Sr on Hf's site next to a vacancy of O in HfO2 (Pca21) (charge +1, spin 1/2, on the O site with 3 Hf at a mean 2.10 Å, about C1 symmetry, nucleus: Hf with 7 O at 2.05 to 2.26 Å, 2.08 Å from the atom with the most spin) was studied in HSE06 hybrid DFT (remark: this charge is never the stable one; the electron may be partly the host's own; the isotropic part lacks core polarization), where its isotropic hyperfine coupling constant of ¹⁷⁷Hf equals -22.2 MHz and its dipolar ¹⁷⁷Hf hyperfine coupling constant T (A∥ = a$_{iso}$ + 2T) equals -0.66 MHz.